First-principles data

BN [F-43m], Mg on B's site next to Si on B's site, charge +1, spin 1/2, about Cs symmetry, nucleus: N with 4 B at 1.56 to 1.57 Å, 2.31 Å from the atom with the most spin, mean of 2 alike / DFT-HSE06 / nitrogen-14 hyperfine interaction tensor eigenvalue closest to zero 0.86 MHz / ¹⁴N principal hyperfine coupling constant (middle by magnitude) 0.94 MHz / A(¹⁴N) principal value (largest in magnitude) 15.7 MHz / core-polarization contribution to the ¹⁴N isotropic hyperfine coupling constant -4.78 MHz
wurtzite CdS (P63mc) with Ga on 6.25% of the Cd sites (1.2×10²¹ cm⁻³), periodic array of neutral dopants, at the undoped r2SCAN+rVV10 lattice, no spin-orbit coupling / DFT-r2SCAN (remark: not checked against measurements; the mass is rough, as the band is strongly mixed) / doped-to-undoped band velocity ratio at the Fermi surface, corrected for supercell band folding 1.01
amorphous multicomponent oxide with In, Ga and Zn cations in a mole ratio of 2:3:1, In atom (bonded to 5 O; to 4 O without the defect; 2.62 Å from the defect) at interstitial H (charge +1; as a hydroxyl; nearest metals Zn at 2.3 Å, Ga at 2.6 Å, In at 2.6 Å, In at 2.7 Å and Ga at 2.9 Å) / DFT-r2SCAN (remark: such values missed their lab check, which had only other elements; a learned potential made the glass) / ¹¹⁵In NQCC (C_Q) -221 MHz / quadrupole asymmetry parameter η 0.54
hexagonal Ru [No. 194], F-H pair (F off-centre on a vacant Ru site and interstitial H), pair at 2.05 Å in a cell of 96 lattice sites, no bridging host atoms, 3 Ru in the first shell of F, 3 in that of H / PBEsol on rescaled r2SCAN geometries (remark: not checked against measurements; may include binding to the vacancy beside F; the interaction reaches far, so further shells and periodic images may matter) / E_bind (> 0 attractive, < 0 repulsive) 0.433 eV
Ge(111) with each topmost Ge atom capped by a single H, band of the Ge-H stretch of GeH bonded to three Ge (5 modes per cell) at the reacting site before the step Ge-H* + Hf(NMe2)4 → Ge-Hf(NMe2)3* + HNMe2, 1.2 nm² surface cell / r2SCAN+rVV10 / mean bond distance of the stretching bonds 1.545 Å / longitudinal Cartesian force constant between the bonded atoms 14.8 eV/Å²
amorphous multicomponent oxide with In, Ga and Zn cations in a mole ratio of 1:4:1, O atom (bonded to 2 In and 1 Ga; 3.35 Å from the defect) at an O vacancy holding one H (charge -1; as H on metal; the missing O was bonded to 3 Ga; nearest metals Ga at 1.6 Å, Ga at 1.7 Å, Ga at 2.1 Å, Ga at 3.4 Å and Ga at 3.5 Å) / DFT-r2SCAN (remark: not checked against measurements; a learned potential made the glass; metals trap two of the electrons, and in HSE06 such forms are almost never as stable as charge +1; without the cell's charged background, about 0.2 eV higher per unit of positive charge; with the core hole its sign may differ) / initial-state chemical shift of the O 1s binding energy from its mean in the defect-free film -0.47 eV / O 1s binding energy shift without final-state effects, relative to the same atom in the absence of the defect -0.38 eV
GaN(101̄0) surface without adsorbates, reaction PH3(g) → PH2* + H* (dissociative adsorption; PH2 goes to the Ga atom and H to the N atom) at two bonded surface atoms (bare Ga and bare N), 1.32 nm² supercell / transition-state theory on rev-vdW-DF2//r2SCAN+rVV10 (remark: r2SCAN+rVV10 missed its lab check on barriers) / log10 r (r in s⁻¹ per free site), from the gas phase at 1 Torr and 700 °C 3.2 / log10 r (r in s⁻¹ per free site), from the gas phase at 1 Torr and 900 °C 3.2 / log10 r (r in s⁻¹ per free site), from the gas phase at 1 Torr and 1100 °C 3.3 / log10 of the rate constant in s⁻¹ from the adsorbed state at 700 °C 9.4 / log10 of the rate constant in s⁻¹ from the adsorbed state at 900 °C 10.0 / log10 of the rate constant in s⁻¹ from the adsorbed state at 1100 °C 10.5
CO/NiO(100) adsorption system with a bare substrate, molecular adsorption, coverage 0.73 nm⁻² / HSE06-D3//r2SCAN+rVV10 (remark: not checked against measurements; no Hubbard U) / adsorption energy E_ads (negative = exothermic) -0.52 eV
amorphous indium-gallium oxide (2:1 In:Ga), In atom (bonded to 5 O; 3.86 Å from the defect) at an O vacancy (charge 0; the missing O was bonded to 4 In; nearest metals In at 1.8 Å, In at 2.1 Å, In at 2.3 Å, In at 2.7 Å and Ga at 3.7 Å) / LAK on r2SCAN geometries (remark: such values missed their lab check, which had only other elements; a learned potential made the glass) / ¹¹⁵In NQCC (C_Q) 348 MHz
amorphous Ga-Zn oxide (Ga:Zn = 1:5), O atom (bonded to 1 Ga and 3 Zn; 3.49 Å from the defect) at interstitial H (charge -1; as a hydroxyl; nearest metals Zn at 2.5 Å, Zn at 2.5 Å, Zn at 2.8 Å, Zn at 2.9 Å and Ga at 3.0 Å) / DFT-r2SCAN (remark: such values missed their lab check; a learned potential made the glass; metals trap two of the electrons, and in HSE06 such forms are almost never as stable as charge +1; includes a lasting rearrangement of the glass; the sign means little, as η is near 1) / ¹⁷O quadrupole coupling constant (C_Q) -1.69 MHz / quadrupole asymmetry parameter η 0.93
hexagonal TaSi₂ [No. 180], O trapped at a vacancy of Ta, O adjacent to 3 Si / DFT-r2SCAN (remark: not checked against measurements) / binding energy E_b between the vacancy and the O interstitial (zero-point vibrations omitted, positive if binding is favourable) 1.79 eV / binding energy E_b between the vacancy and the O interstitial (zero-point vibrations included, positive if binding is favourable) 1.79 eV
zircon-type ZrSiO₄, P replacing Si, overall spin moment 1 μB when the defect charge is -2, 0 μB when it is -3, metastable arrangement when it is -3 / DD-r2SCAN (remark: one charge is never the lowest (negative U)) / (2-/3-) thermodynamic transition level above the valence band edge 7.01 eV / (2-/3-) thermodynamic transition level below the conduction band edge 0.67 eV
unsupported 6-cation-layer (111) slab cleaved from ferroelectric o-ZrO₂ (Pca21), polar axis c, with 1 × (OH⁻ added on the positive face and H⁺ added on the negative face), doped with 1 Ge for Zr per 46 Å² cell, dopants in the outermost cation layer at the polarization's positive face / r2SCAN+rVV10 (remark: not checked against measurements) / site-averaged germanium effective coordination number 4.8 / ⟨d_bond⟩ of Ge 1.856 Å / average Bader effective charge of Ge 2.45 e / mean change in the vectors of bonds distant from the dopant sites 0.01 Å
amorphous In-Ga-Zn oxide (In:Ga:Zn = 1:1:2), O atom (bonded to 2 In and 2 Zn; 3.67 Å from the defect) at interstitial H (charge +1; as a hydroxyl; nearest metals Zn at 2.4 Å, Zn at 2.4 Å, Zn at 2.5 Å, In at 2.7 Å and Zn at 2.8 Å) / LAK on r2SCAN geometries (remark: such values missed their lab check; a learned potential made the glass; includes a lasting rearrangement of the glass) / ¹⁷O quadrupole coupling constant (C_Q) -2.99 MHz
mono-F-terminated Si(111), one F per top-layer Si, etch step (*Si)SiF3 + Cl(g) → *Si• + SiClF3(g) (Cl• breaking the last Si-Si back bond; once the site has reacted with 2 F2), 1.15 nm² supercell / HSE06-D3(BJ)//r2SCAN+rVV10 (remark: not checked against measurements; an adsorbed atom starts beneath the surface; its electronic state is in doubt) / desorption energy of the product molecule 0.38 eV
amorphous gallium-zinc oxide (1:2 Ga:Zn), O atom (bonded to 2 Ga and 1 Zn; 3.31 Å from the defect) at interstitial H (charge +1; as a hydroxyl; nearest metals Ga at 2.5 Å, Zn at 2.6 Å, Zn at 2.7 Å, Ga at 2.8 Å and Zn at 3.0 Å) / LAK on r2SCAN geometries (remark: such values missed their lab check; a learned potential made the glass; includes a lasting rearrangement of the glass; the sign means little, as η is near 1) / ¹⁷O quadrupole coupling constant (C_Q) -4.86 MHz
cubic Mo [No. 229], cleavage through a sheet of Ag on Mo sites in the (100) plane, 2.52 Ag atoms/nm² (1 per 4 primitive in-plane cells), charge-neutral supercell, cleavage plane between atomic layers 1.58 Å apart, Ag in the crystal prior to cleavage / DFT-r2SCAN (remark: r2SCAN probably overstates the clean faces' magnetism) / partial charge on silver from Bader analysis -0.62 e / minimum Ag-Mo distance 2.787 Å / sheet-normal dilatation 0.01 Å
LiF(100), reaction Li* + F* + NH3(g) → Li vacancy + Li(NH2)(g) + HF(g) at a top Li atom (originally bonded to 5 F), 1.18 nm² supercell / ωB97M-V//r2SCAN+rVV10 (remark: r2SCAN+rVV10 missed its lab check on which materials etch) / overall reaction energy, normalized per atom removed 5.69 eV
A-La₂O₃, defect pair of Sr replacing La and a H interstitial defect, charge 0, C1 symmetry, local vibrational mode: the 2nd highest of 3, a bend or wag of H across its bond to O / RPBE at r2SCAN's lattice / ω_harm 1121 cm-1
hydroxylated (101) surface of α-cristobalite SiO₂, 4.9 OH nm⁻², all single silanols, reaction O-Co(iPr-amd)* + H2 → O-CoH* + HiPr-amd (co-reactant's ligand exchange; following O-H* + Co(iPr-amd)2 → O-Co(iPr-amd)* + HiPr-amd; the grafted Co is bonded to one O and one OH of the surface; iPr-amd = N,N'-diisopropylacetamidinato), 1.63 nm² supercell / r2SCAN+rVV10 (remark: the reference surface isn't in its lowest form; the reference surface relaxed to a lower form) / product-state bond length of the newly formed Co–H bond 1.55 Å
amorphous indium-gallium oxide (1:5 In:Ga), Ga atom (bonded to 5 O; 3.58 Å from the defect) at an O vacancy holding one H (charge +1; as H on metal; the missing O was bonded to 4 Ga; nearest metals Ga at 1.9 Å, Ga at 2.2 Å, Ga at 2.3 Å, Ga at 2.5 Å and Ga at 3.3 Å) / DFT-r2SCAN (remark: not checked against measurements; a learned potential made the glass; without the cell's charged background, about 0.2 eV higher per unit of positive charge; with the core hole its sign may differ) / initial-state chemical shift of the Ga 1s binding energy from its mean in the defect-free film -0.05 eV / Ga 1s binding energy shift without final-state effects, relative to the same atom in the absence of the defect 0.19 eV
CoSi2 [Fm-3m], dissolved Zn, rich limits set by the pure elements or spontaneous vacancies, ignoring other compounds / RPBE on r2SCAN geometries (remark: the same calculation in r2SCAN missed its lab check; this route is in doubt) / activation energy for Si-vacancy-mediated diffusion at equilibrium under Co-rich conditions, referenced to the most stable site 2.56 eV / equilibrium activation energy Q for diffusion via Si vacancies in the Si-rich limit, measured from its lowest-energy site 3.46 eV
cubic MgZn₃Se₄ [No. 215], Ge replacing Mg, chemically ordered alloy / DFT-HSE06 (remark: a charge may not be stable) / zero-phonon line for electron capture in charge state +2 1.32 eV / E_rel (e⁻ capture at q = +2) 0.64 eV / mean phonon energy E_ph for capture of an electron by the +2 charge state 24 meV / lower bound on the Huang–Rhys factor S for electron capture in charge state +2 26.3 / classical energy barrier to non-radiative electron capture by the defect in charge state +2 0.18 eV / emission peak energy for radiative electron capture in charge state +2 0.68 eV
ZrB2 [P6/mmm], In migration by the vacancy mechanism, on Zr's site, paired with a vacancy of Zr / PBEsol on r2SCAN geometries (remark: not checked against measurements; activation energies built on it missed their lab check) / in-plane migration barrier, (001) plane 5.36 eV / E_m (3D), upper bound 8.71 eV / highest saddle-point energy for solute jumps, relative to the most stable solute–vacancy pair 0.92 eV
beta-Ga₂O₃, defect pair of Fe replacing Ga and Li replacing Ga, charge 0, spin 5/2, on the Ga site with 4 O at a mean 1.84 Å and the Ga site with 6 O at a mean 2.00 Å, about C1 symmetry, nucleus: Fe with 6 O at 1.73 to 2.11 Å, part of the defect and with the most spin / PBEsol on HSE06 geometries (remark: transition-metal guests' couplings missed their lab check; not a gapped ground state in this method; the orbital term is left out, and may be large) / isotropic hyperfine constant a of iron-57 -12.0 MHz / axial component T of the ⁵⁷Fe hyperfine tensor (A∥ = a_iso + 2T) -3.76 MHz
amorphous multicomponent oxide with In, Ga and Zn cations in a mole ratio of 1:3:6, O atom (neighbours Ga at 1.96 Å (which has 4 O), Ga at 1.98 Å (4 O), Zn at 1.98 Å (4 O), Zn at 2.24 Å (4 O); 2.81 Å from the defect) at an O vacancy (charge +2; the missing O was bonded to 2 Ga and 2 Zn; nearest metals Zn at 2.1 Å, Ga at 2.5 Å, Zn at 2.5 Å, Ga at 3.3 Å and Ga at 3.3 Å) / LAK with a full core hole on r2SCAN geometries (remark: such values missed their lab check; a learned potential made the glass; includes a lasting rearrangement of the glass) / O K-edge XAS onset shift vs. the same atom in the defect-free structure 0.17 eV / centre-of-gravity shift of the O K-edge absorption spectrum with respect to the same atom in the defect-free cell -0.23 eV
O_i close to the Si(001)–SiO₂ boundary, 7.0 Å into the Si from interface 1, bonded to 2 Si at charge 0 / DFT-HSE06 (remark: one site in one model; shallow levels aren't counted) / stable defect charge state q from VBM to CBM of Si 0.00 e
HfZrO₄ [No. 7], defect pair of C replacing O and Ti replacing Hf, polar orthorhombic phase, Hf and Zr in alternate (001) planes, charge +2, at a 3-fold site of O, C1 symmetry, local vibrational mode: the only one / DFT-r2SCAN (remark: its lab check passed, but had no case like this) / ω_harm 953 cm-1 / harmonic frequency with ¹³C substituted for ¹²C at the defect C atom 927 cm-1
hydroxylated m-ZrO₂(1̄11) at a bridging OH coverage of 4.5 nm⁻², F atom (bonded to N; one of 3 alike) of intact adsorbed NF3, adsorbate coverage of 0.75 per nm² / PBEsol ΔSCF on r2SCAN+rVV10 geometries (remark: its lab check passed, but had no case like this; at best metastable, as a reacted form is lower; less sure, as electrons probably drifted into a level that the hole pulls down) / F 1s core ionization energy (relative to the vacuum level of the surface with no adsorbate, calibrated using one experimental peak) 693.22 eV
amorphous In-Ga-Zn oxide (In:Ga:Zn = 2:1:3), O atom (bonded to 3 In at 2.05 to 2.08 Å), defect-free, quenched sample 5 / HSE06 on r2SCAN geometries (remark: such values missed their lab check; a learned potential made the glass) / ¹⁷O quadrupole coupling constant (C_Q) 6.04 MHz
cleavage of Zr(CH₃)₂* into Zr(CH₂)(CH₃)* + H* on a D0₂₃ ZrAl₃(110) slab terminated by Al / harmonic transition-state theory on rev-vdW-DF2 (remark: this method missed its lab check on barriers; the barrier may be too low, as DFT didn't follow the whole path) / lg(k_fwd/s⁻¹) at 200 °C 4.3 / lg(k_fwd/s⁻¹) at 300 °C 5.8 / lg(k_fwd/s⁻¹) at 400 °C 6.9 / log10 of the backward rate constant in site⁻¹ s⁻¹ at 300 °C and unit coverages 6.2
bulk GaP (F-43m) in which Si substitutes for 6.25% of the P (N_Si = 1.5×10²¹ cm⁻³), neutral dopants in a periodic supercell, undoped r2SCAN lattice parameters, without SOC / LAK on r2SCAN geometries (remark: not checked against measurements) / spectral weight of the band crossing E_F after unfolding 67 % / contribution of silicon orbitals to the band on the Fermi surface (FS) 11 % / site-projected band weight at the Fermi surface (replaced atom, before doping) 4.5 %